Computed values

| compound | symmetry | case | method | remark | result |
|---|---|---|---|---|---|
| Ti2CuAl | Pmmm | neutral Al-on-Cu antisite, 32-atom cell | DFT (LDA) | - | mean density of states in a window of roughly ±0.4 eV centred on EF 0.919 states/eV per atom |
| Al6TaTi | P4/mmm | neutral Ta vacancy, supercell of 32 atoms | WC | - | mean density of states in a window of roughly ±0.4 eV centred on EF 0.323 states/eV per atom |
| ordered Zr0.25Ti0.75Si | Pm | vanadium at the Ti position (site 3 of 3), 16.7% V doping | DFT (PBEsol) | - | mean density of states in a window of roughly ±0.4 eV centred on EF 0.465 states/eV per atom |
| TaCrS4 | P-6m2 | - | rev-vdW-DF2 | - | mean density of states in a window of roughly ±0.4 eV centred on EF 0.436 states/eV per atom |
| Al5Ag | P2/m | - | BLYP | - | mean density of states in a window of roughly ±0.4 eV centred on EF 0.349 states/eV per atom |
| Zn4AgCd3 | Im-3m | - | DFT (PBEsol) | - | mean density of states in a window of roughly ±0.4 eV centred on EF 0.283 states/eV per atom; mixing enthalpy with respect to Pm-3m AgZn and Pm-3m CdZn 6.431 meV per atom |
| half-Heusler MnNiSb | F-43m | neutral Ni vacancy, supercell of 24 atoms | DFT (PBE) | - | mean density of states in a window of roughly ±0.4 eV centred on EF 0.354 states/eV per atom; spin polarization near EF 48.29 %; total spin magnetic moment of the cell 32.02 μB; highest spin moment of any atom 3.755 μB |
| ZnAg3 | Pm-3m | neutral Ag vacancy, supercell of 32 atoms | DFT (PBEsol) | - | mean density of states in a window of roughly ±0.4 eV centred on EF 0.276 states/eV per atom |
| Nb3CN2 | Amm2 | - | DFT (LDA) | doubtful: the average over energy may be far from the value at the Fermi level itself, and can even change the other way | mean density of states in a window of roughly ±0.4 eV centred on EF 0.416 states/eV per atom |
| NiCoSi4 | P4/mmm | Fe at the Ni position, 1 out of 4 | DFT (PBE) | - | mean density of states in a window of roughly ±0.4 eV centred on EF 0.284 states/eV per atom |
| TiNbRu4Al2 | P4/mmm | neutral Ti-on-Al antisite (site 2 of 2), 32-atom cell | DFT (PBEsol) | - | mean density of states in a window of roughly ±0.4 eV centred on EF 0.518 states/eV per atom |
| PdCo2 | Immm | - | AM05 | - | mean density of states in a window of roughly ±0.4 eV centred on EF 1.097 states/eV per atom; spin polarization near EF -68.25 %; highest spin moment of any atom 1.758 μB |